Q: What does HSE give for Ga vacancy near the pseudomorphic Al$_{0.25}$Ga$_{0.75}$N/GaN(0001) interface (Ga-polar (0001) GaN/Al$_{0.25}$Ga$_{0.75}$N interface 1, 1.6 Å into the Al$_{0.25}$Ga$_{0.75}$N, site with 4 N bonds) (remark: one site in one model; a metastable level; a broken-symmetry spin state; this method missed its lab check)?
A: The energy of the +1/0 transition level relative to the valence-band edge of GaN is 0.68 eV, the thermodynamic transition level (+1/0), energy below the conduction band edge of GaN is 2.53 eV, the energy of the +1/0 transition level relative to the valence-band edge of Al$_{0.25}$Ga$_{0.75}$N is 0.88 eV and the thermodynamic transition level (+1/0), energy below the conduction band edge of Al$_{0.25}$Ga$_{0.75}$N is 2.83 eV.